DFT results

At the PBE level, a (001) surface slab of ordered Hf0.5Zr0.5Si (thickness t ≈ 12 Å (ordered-cell indices), Ti substitution at the outermost Zr sites) shows a density of states within about 0.2 eV of the Fermi level of 0.600 states/eV per atom.